Fe (Fm3̄m) by r²SCAN (remark: doubtful) -> bulk modulus B 315 GPa [experiment: Fe (Im-3m): bulk modulus = 168.3 GPa (isothermal)]